rev-vdW-DF2 run on Al(CH3CH(CH2)CH3)3 adsorbed on Al/Ni-terminated NiAl(110) precovered with 1.8 acac per nm², 1.64 nm² cell, acac: acetylacetonate (remark: this method missed its lab check on clean surfaces; an adsorbed state may be short-lived) finished: adsorption energy difference from the bare surface (positive if weaker) = 0.08 eV
r²SCAN run on β-Ga₂O₃, (Zr_{Ga} + Be_{Ga}) complex, 0 charge state, on two gallium sites, the first with 4 oxygen neighbors at 1.84–1.87 Å, the second with 6 at 1.94–2.08 Å (remark: such values missed their lab check) finished: O 1s initial-state CLS (binding-energy scale, perfect-crystal reference) of one atom at a distance of 3.2 Å from the defect centre = 0.10 eV, O 1s initial-state CLS (binding-energy scale, perfect-crystal reference) of one atom at a distance of 3.8 Å from the defect centre = -0.03 eV
r2SCAN-D4//rev-vdW-DF2 run on gaseous NbC13H31O5 in the saturated vapor over solid Nb2(OiPr)8(OMe)2, hypothetical molecular crystal isostructural with the Ta analogue, space group P1̄, 1 f.u. per primitive cell (remark: the same calculation in rev-vdW-DF2 missed its lab check on differences between like compounds; melting and decomposition are ignored; this method overstates metal-organics' vapor pressures, on average over tenfold; a very soft mode may overstate the entropy and pressure) finished: mole fraction x at the 1 Torr vapor-pressure temperature = 0.85
harmonic transition-state theory on rev-vdW-DF2 run on reaction CH₂NH* → CH₂* + NH* on Al/Cu-terminated η2-CuAl(001) (axes b < c < a) (remark: this method missed its lab check on barriers) finished: log10 of the forward rate coefficient in s⁻¹ at 200 °C = -2.8, log10 of the forward rate coefficient in s⁻¹ at 300 °C = 0.2, log10 of the forward rate coefficient in s⁻¹ at 400 °C = 2.3, log₁₀(k_−1/s⁻¹), reverse step, per site with θ = 1 for each reacting adsorbate, T = 300 °C = -0.5, log10 of the probability of reaction per surface impingement from the gas at 300 °C = 0.0
transition-state theory on r2SCAN+rVV10 run on (0001)-oriented beta-Si₃N₄ with surface concentrations of 6.0 NH₂/nm2 and 6.0 NH/nm2, reaction N-AlMe(OiPr)* + N2H4 → N-Al(OiPr)(NHNH2)* + CH4 (co-reactant's ligand exchange; following N-H* + AlMe2(OiPr) → N-AlMe(OiPr)* + CH4; the grafted Al is bonded to one N and two NH2 of the surface), simulation cell of area 1.50 nm² (remark: this method missed its lab check on barriers; a lower path may exist) finished: log10 of the reaction rate per free site (s⁻¹) from the gas phase at 1 Torr and 100 °C = -6.0, log10 of the reaction rate per free site (s⁻¹) from the gas phase at 1 Torr and 200 °C = -4.1, log10 of the reaction rate per free site (s⁻¹) from the gas phase at 1 Torr and 300 °C = -2.8, log10 of the reaction rate per free site (s⁻¹) from the gas phase at 1 Torr and 400 °C = -1.9, log10 surface reaction rate constant (s⁻¹, from the adsorbed state, 100 °C) = -2.4, log10 surface reaction rate constant (s⁻¹, from the adsorbed state, 200 °C) = 1.0
r2SCAN+rVV10 run on uncovered (110) face of molybdenum, band of the wag of H bonded to Mo and Si (one mode per cell) at the reacting site before the step SiH3* → SiH2* + H* (earlier: SiH4 dissociates at its bond to H), simulation cell of 1.1 nm² (remark: not checked against measurements) finished: IR intensity per cell with the field normal to the surface = 0.0 km/mol
r2SCAN+rVV10 run on Ga on 1L 1T-PtSe₂ (one adsorbed atom) (remark: may depend on the cell and k-mesh) finished: closest Se separation at the diffusion saddle point (lowest-barrier hop) = 2.76 Å, height h at the TS of the most favorable hop, above the top atom of the clean surface = 2.05 Å, Bader charge at the saddle point of the lowest-barrier hop = 0.53 e, absolute Hirshfeld spin moment of the adatom at the saddle point of the easiest hop = 0.09 μB
r2SCAN+rVV10 run on initially bare diamond(100), with symmetric dimers (2×1), after adsorbing 7.9 HF per nm², 1.01 nm² cell (remark: r2SCAN+rVV10's magnetism here may be an artefact) finished: broken backbonds per supercell = 0
r²SCAN run on amorphous Ga-Zn oxide (Ga:Zn = 1:5), O atom (bonded to 1 Ga and 3 Zn; 3.14 Å from the defect) at an O vacancy holding two H (charge +2; as one H on metal and a hydroxyl; the missing O was bonded to 4 Zn; nearest metals Zn at 1.9 Å, Zn at 1.9 Å, Zn at 2.3 Å, Zn at 2.9 Å and Zn at 3.1 Å) (remark: not checked against measurements; a learned potential made the glass; without the cell's charged background, about 0.2 eV higher per unit of positive charge; with the core hole its sign may differ) finished: initial-state chemical shift of the O 1s binding energy from its mean in the defect-free film = 0.93 eV, initial-state ΔBE(O 1s) vs. the same atom without the defect = 0.11 eV
CCSD(T)//ωB97X-D3(BJ) run on gas-phase dissociative ionization e⁻ + Nb(O)HEt2 → Nb(O)Et2⁺ + H + 2 e⁻ (remark: not checked against measurements; some of this molecule's thresholds have a large triples correction) finished: thermochemical onset at 0 K = 9.50 eV
HSE run on wurtzite ZnO in P63mc, Cu on Zn's site next to N on O's site, charge -1, spin 1/2, about C3v symmetry, nucleus: Zn with 4 O at 1.95 to 1.98 Å, 3.25 Å from the atom with the most spin, mean of 3 alike (remark: the isotropic part lacks core polarization) finished: a_iso(⁶⁷Zn) = 1.84 MHz, ⁶⁷Zn dipolar hyperfine coupling T (A∥ = a_iso + 2T) = 0.30 MHz
r2SCAN ΔSCF run on tetragonal HfSiO₄ in I4₁/amd, no. 141, (v_{O} + N_{O}) complex, charge +3, atom: N with 1 O at 1.57 Å, 1 Si at 1.81 Å and 2 Hf at 2.24 to 2.34 Å, part of the defect (remark: such values missed their lab check) finished: ΔE_B(N 1s) relative to N_O (q = -1) = 5.38 eV, N 1s initial-state CLS vs. N_O (q = -1) = 5.24 eV, core-hole screening contribution to the N 1s binding-energy shift with respect to substitutional N_O with charge -1 = 0.14 eV
HISS + transition-state theory with a kT/h prefactor run on Si dangling bond back-bonded to two O atoms and one Si atom near the SiO₂/Si₀.₇₅Ge₀.₂₅(110) interface (Si₀.₇₅Ge₀.₂₅ strained to Si), 1.4 Å into the amorphous SiO2 from interface 1, total charge 0, reaction: Si• + NH3 → Si-NH2 + H (remark: one path at one site in one model; the bonds that change differ from those named; the released atom ends up bonded, not free; only one step of a longer route, starting from an intermediate; not checked against measurements) finished: log10(k_reverse [s⁻¹]) at 125 °C, incl. ZPE = 5.8, log10(k_reverse [s⁻¹]) at 400 °C, incl. ZPE = 8.9
RPBE//rev-vdW-DF2 run on Pt(CH₂CHCH₂)₂ adsorbed on Si-terminated PtSi(011) (axes b < a < c) with 17.7 Pt per nm² adsorbed beforehand, A = 1.58 nm² (remark: the same calculation in rev-vdW-DF2 missed its lab check on clean surfaces; the surface itself rearranges) finished: adsorption energy E_ads (negative = bound) = -1.51 eV
RPBE ΔSCF on r2SCAN+rVV10 geometries run on uncovered (111) face of copper, C atom (bonded to H and 2 C, and to Cu of the surface; one of 4 alike) of intact adsorbed CpH, adsorbate coverage of 1.14 per nm² (remark: not checked against measurements) finished: core-level C 1s binding-energy shift (relative to C bonded to H and 2 C in gaseous CpH, a mean over 4 such atoms, after adding the adsorbate-free surface's work function) = -1.46 eV
r2SCAN+rVV10 + transition-state theory with a kT/h prefactor run on an O dangling bond (backed by two Al) near the interface of amorphous Al2O3 on monolayer MoS2, 2.1 Å into the amorphous Al2O3 from interface 2, total charge 0, reaction: O-H → bare O + H on a nearby anion (remark: one path at one site in one model; not checked against measurements) finished: log10(k_forward [s⁻¹]), ZPE included, at 125 °C = -3.4, log10(k_forward [s⁻¹]), ZPE included, at 400 °C = 3.5, log10(k_reverse [s⁻¹]) at 125 °C, incl. ZPE = 8.9, log10(k_reverse [s⁻¹]) at 400 °C, incl. ZPE = 10.8
r²SCAN run on AlAs in F-43m, interstitial Cu at the As core of the perfect 60° dislocation, Burgers vector 1/2⟨110⟩, line along ⟨110⟩, glide plane (111), core structure: glide set, with a 5/7 ring and a single period, one defect per 16.1 Å of line (remark: this method missed its lab check in Si; includes the potential of a charged line, which depends on the cell) finished: defect–dislocation binding energy for q = +1, positive for attraction = 1.26 eV, defect–dislocation binding energy for q = -1, positive for attraction = 2.20 eV
HSE06 on r2SCAN geometries run on amorphous 1:1:4 indium-gallium-zinc oxide, Zn atom (neighbours O at 1.84, 1.91 and 1.92 Å; nearest metal Zn at 2.98 Å; 2.73 Å from the defect) at interstitial H (charge +1; as a hydroxyl; nearest metals Zn at 2.4 Å, In at 2.5 Å, Zn at 2.5 Å, In at 2.6 Å and Zn at 2.7 Å) (remark: such values missed their lab check; a learned potential made the glass; includes a lasting rearrangement of the glass) finished: ⁶⁷Zn NMR quadrupolar coupling parameter C_Q = 50.6 MHz, asymmetry parameter of the nuclear quadrupole interaction = 0.69
RPBE//r2SCAN+rVV10 run on α-cristobalite SiO2(101) with 4.9 F per nm², etch step (*O)SiF3 + CF3(g) → *O• + SiF3(CF3)(g) (CF3• breaking the last Si-O back bond, from the Si side; once the site has reacted with 2 HF), 1.63 nm² cell (remark: r2SCAN+rVV10 missed its lab check on barriers; a lower path may exist; semilocal DFT tends to lower or remove radicals' barriers) finished: E_act (adsorbed reactants → TS) = 2.22 eV, ΔE_TS vs. isolated reactants = 2.37 eV, E(TS) − E(adsorbed products) = 0.34 eV, overall reaction barrier, taken as the greatest climb from any state to a later one on the energy profile including desorption = 2.37 eV
HSE06+D3(BJ)//r2SCAN+rVV10 run on single Cr atom adsorbed on the Cl-passivated Si(100)-2×1 surface with one Cl per dimer atom (remark: the same calculation in r2SCAN+rVV10 missed its lab check on metal adatoms; the adatom is metastable, as it's lower once it enters or rearranges the surface; may depend on the cell and k-mesh) finished: atomic adsorption energy with respect to the isolated atom (negative means binding) = -2.023 eV
transition-state theory with Eckart tunneling on ωB97M-V//ωB97X-D3(BJ) (ωB97X-V for some structures) run on vapor-phase conversion of ReCl₅ and Zn(C₂H₅)₂ into Re(C₂H₅)Cl₄ and Zn(C₂H₅)Cl by exchange of ligands (remark: not checked against measurements; overstated, as the saddle lies below the reactants; strong spin-orbit coupling is left out) finished: log₁₀ of the rate coefficient in cm³ molecule⁻¹ s⁻¹ at 100 °C in the high-pressure limit = -13.3, log₁₀ of the rate coefficient in cm³ molecule⁻¹ s⁻¹ at 200 °C in the high-pressure limit = -13.7, log₁₀ of the rate coefficient in cm³ molecule⁻¹ s⁻¹ at 300 °C in the high-pressure limit = -14.0, log₁₀ of the rate coefficient in cm³ molecule⁻¹ s⁻¹ at 400 °C in the high-pressure limit = -14.2
r2SCAN on HSE06 geometries run on hexagonal La₂O₃, (N_{O} + N_{O}) complex, charge +2, spin 1, on the O site with 6 La at a mean 2.73 Å and the O site with 4 La at a mean 2.39 Å, about Cs symmetry, nucleus: La with 5 O at 2.28 to 2.66 Å and 2 N at 2.47 to 3.04 Å, 3.04 Å from the atom with the most spin, mean of 2 alike (remark: the isotropic part lacks core polarization) finished: ¹³⁹La isotropic hyperfine coupling constant = 38.6 MHz, lanthanum-139 axial hyperfine parameter b (with A∥ = a + 2b) = 7.89 MHz
harmonic transition-state theory on optB88-vdW//rev-vdW-DF2 run on reaction Ru(CH2CHCHCH2)(PhEt)* + O* → Ru(CH2CHCHCH2)* + cyclo[C(CH2CH3)(O)CHCHCHCHCH]* on Ru(0001), PhEt: ethylbenzene (remark: the same calculation in rev-vdW-DF2 missed its lab check on barriers; the saddle is only one stage's, and another may be higher; a lower path, on which other bonds change too, may exist; the barrier may be far too high, as the path may not begin at the reactant's lowest pose; the path may not begin at the reactant's pose; DFT didn't follow the whole path) finished: log₁₀(k_−1/s⁻¹), reverse step, per site with θ = 1 for each reacting adsorbate, T = 300 °C = 1.5
DD-r2SCAN run on tetragonal SrTiO3 in I4/mcm, Au on Ti's site, net spin 1 μB at charge -2 and 0 μB at charge -3 (remark: one charge is never the lowest (negative U); depends on the cell's size; may include a distortion of the host itself; such values missed their lab check) finished: E_opt (vertical), electron photoionization to the conduction band from charge -3 = 2.79 eV, vertical emission energy for radiative hole capture at charge state -3 = 0.96 eV